Calculated properties

PBEsol gives NaLiCdO2 (space group C2/m) (+2.25% biaxial strain in the (001) plane, other dimensions held) a lowest zone-center optical phonon frequency (negative if imaginary) of 49.59 cm^-1.